Calculated properties

PBEsol on r2SCAN geometries predicts that a Fe substitutional on C in Ta2C in P-3m1 has a local magnetic moment on Fe of 0 μB.